Computed values

[PBEsol] SbIn (C2/m, #12): average distance from the Sb site to its 12 nearest neighbors = 3.390 angstrom